First-principles data

[MS-PBEl] Ti3Ir3Si2Ge in P-6 (remark: doubtful: it includes the strain energy of another functional's geometry): ΔH_f = -0.9 eV atom⁻¹
[GGA-PBEsol] Sr2Au3Ga4Bi in P-4m2 (remark: doubtful: it relaxed to a cell whose proportions differ from the given one's by over 8%): D(E) averaged from about 0.4 eV below to about 0.4 eV above E_F = 0.377 states/eV per atom
[HSE12s] NiRb3F7 in P4/mbm, no. 127: theoretical width of the largest electronic gap close to E_F = 3.312 eV, theoretical occupied-unoccupied gap = 3.312 eV
[PBEsol+D3] GaIn3As4 in P3m1, no. 156, neutral point defect Ga_In (site 2 of 3), 32-site supercell: theoretical occupied-unoccupied gap = 0.000 eV
[r²SCAN] TiSi3C4 in Amm2, no. 38, neutral point defect v_Si (site 1 of 2), 64-site supercell: total magnetization of the cell = 0.000 μ_B, maximum atom-resolved spin moment = 0.229 μ_B
[PET-MAD-S 1.6 (machine-learned potential)] MoWZr2S8 in Pmm2, no. 25, point defect Se_S (next to 2 Mo and 1 Zr), substituted fraction x = 1/16 (remark: doubtful: it includes the strain energy of another functional's geometry): ΔE_sub = 0.3 eV
[N12-SX] CaAuSb, (10-10) film, about 8 Å thick, with Hg for the outermost Au: theoretical electronic band gap = 0.0 eV
[HSE06+D3] In2TeSe in Cm, no. 8, nanosheet, number of layers: 4: theoretical minimum direct band gap = 1.778 eV, direction-averaged hole mass m_h (harmonic mean) = 1.597 m₀
[r²SCAN] α-Pt2Si, point defect Ga_Pt, 12.5% Ga doping: unit cell dimension a = 3.951 Å, unit-cell edge length c = 6.010 Å, average bond length at the dopant site (10 nearest neighbors) = 2.725 Å, relative change in volume per atom = 1.223 %
[PET-OMat-S (machine-learned potential)] CoIr5NiRu5 in Imm2, no. 44: ΔH_f = 0.0 eV atom⁻¹
[MS-B86bl] Sn3Mg4Sr2Ge in C222, no. 21, point defect Sb_Sn (4-fold site), substituted fraction x = 1/9 (remark: doubtful: it includes the strain energy of another functional's geometry): ΔE_sub = -0.4 eV
[HSE] NaC in Immm, no. 71, point defect Mg_Na, substituted fraction x = 1/16: theoretical width of the largest electronic gap close to E_F = 4.364 eV, theoretical occupied-unoccupied gap = 0.000 eV
[LDA] Zn2NiRh (110) surface in Fm-3m, no. 225, 8.2 Å thick film: D(E) averaged from about 0.2 eV below to about 0.2 eV above E_F = 0.538 states/eV per atom
[r²SCAN] BiSb3 in R-3m: mean atomic volume = 33 Å3/atom
[r²SCAN] L12 Pt3Fe in Pm-3m, no. 221, point defect As_Pt, substituted fraction x = 1/24 (remark: not the ground state): ΔE_sub = 0.8 eV
[GGA-PBEsol] NiPd6Cr2 in Fmmm, no. 69 (remark: not the ground state): D(E) averaged from about 0.2 eV below to about 0.2 eV above E_F = 1.318 states/eV per atom, spin polarization around the Fermi energy = 61.15 %, Hill shear modulus = 74.60 GPa, polycrystalline Young's modulus (Hill) = 198.3 GPa, maximum atom-resolved spin moment = 2.352 μ_B, Poisson's ratio (Voigt–Reuss–Hill average) = 0.329
[vdW-DF-cx] Bi2Sb2S3Te3 in P2/m, no. 10, nanosheet, number of layers: 3: ionization potential (IP) = 5.1 eV
[HISS] Ga2SeS in P2/m, no. 10, nanosheet, 1L: E_vac − E_CBM = 3.4 eV
[HISS+SOC] HfZrSn in Pnma, (010) surface, 9.6 Å film (remark: doubtful: it includes the strain energy of another functional's geometry): γ_surf = 1.8 J/m^2
[r2SCAN+SOC] Al3Nb2Hf4C3 in C2/c, no. 15, point defect Zn_Al (site 2 of 2), substituted fraction x = 1/6: D(E) averaged from about 0.4 eV below to about 0.4 eV above E_F = 0.346 states/eV per atom
[GGA-PBEsol] CaPd2Sn, (100) film, about 8 Å thick (on the ordered crystal's own axes), with Al for the outermost Sn: D(E) averaged from about 0.2 eV below to about 0.2 eV above E_F = 0.471 states/eV per atom
[HSE] Li2MgZrSe2S2 in P2/m: electron effective mass = 0.37 m₀
[HSE03] In5RhSc in P4/mmm, no. 123: D(E) averaged from about 0.4 eV below to about 0.4 eV above E_F = 0.298 states/eV per atom
[HSEsol] Ga3ZnY, (100) slab, ca. 8 Å thick, outermost gallium exchanged for tin (remark: doubtful): D(E) averaged from about 0.2 eV below to about 0.2 eV above E_F = 0.288 states/eV per atom